DFT results

Compound, Case, Theory, Remark, Result
Sb substituting for Si at the coincidence interface of C54 TiSi2(001) with N-terminated TiN(111), "one solute atom per 1.38 nm², matched at 7:19 surface cells, rotated by 4.2°, TiN strained by -3.1% and -3.6%, with a the shortest axis and c the longest", DFT-PBEsol, "not checked against measurements; an idealized interface, with no sites tried inside the TiN", segregation energy from a substitutional site in bulk TiSi2 (negative if bound) (most stable site) -0.87 eV
P replacing Si at the (101) twin boundary in C54-phase TiSi₂, "one solute atom per 0.80 nm², Miller indices for the setting with short a, intermediate b and long c", RPBE, not checked against measurements, segregation energy from a substitutional site in bulk TiSi2 (negative if bound) (most stable site) 0.08 eV
Ru substituting for Si at the coincidence interface of C54 TiSi₂(001) with Si-terminated 3C-SiC(111), "substituting on the most compressed Si site, one solute atom per 0.59 nm², matched at 3:7 surface cells, rotated by 10.7°, SiC strained by 1.6% and 1%, with a the shortest axis and c the longest", DFT-r2SCAN, "not checked against measurements; an idealized interface, with no sites tried inside the SiC", segregation energy from a substitutional site in bulk TiSi2 (negative if bound) -1.87 eV
substitutional P on a Ti site at the C54 TiSi₂(001)/Ta-terminated WC-type TaN(0001) coincidence interface, "one solute per 1.38 nm² of interface, 7:19 surface-cell match, rotation angle 4.2°, TaN under -1.2% and -1.8% in-plane strain, a shortest, c longest", RPBE, "not checked against measurements; an idealized interface, with no sites tried inside the TaN", segregation energy from a substitutional site in bulk TiSi2 (negative if bound) (most stable site) -3.16 eV